- Ni₂CuAl₄ (#12), Pd substituting for Ni (Pd_Ni) (site 2 of 2), 25% Pd: DFT-PBEsol density of states within about 0.4 eV of the Fermi level 0.314 states/eV per atom